First-principles data

Q: What does rev-vdW-DF2 give for the band of the Si-O stretch of OH bonded to Si (mixed with the motion of the slab's own bonds; the lower in wavenumber of 2 such; one mode per cell) at the reacting site before the step O-H* + O-SiMe2(NMe2)* → (O)2SiMe2* + HNMe2 (earlier: SiMe2(NMe2)2 binds at O-H and loses NMe2 as HNMe2) on amorphous SiO2 slab bearing 4.1 OH per square nanometer of surface (1.5 nm² per periodic cell) (remark: such values missed their lab check in r2SCAN+rVV10; one small patch, and a learned potential made the glass)?
A: The harmonic vibrational wavenumber ν̃ is 904 cm^-1.

Q: What does rev-vdW-DF2 give for the band of the antisymmetric B-H stretch of BH2 bonded to Ge and Si (one mode per cell) at the reacting site after the step BH3(g) + H* → BH2* + H2(g) (at a surface Ge atom next to Si) on H-terminated Si(001)-(2×1) (2.4 nm² per periodic cell) (remark: the product may have lower forms)?
A: The harmonic vibrational wavenumber ν̃ is 2600 cm^-1.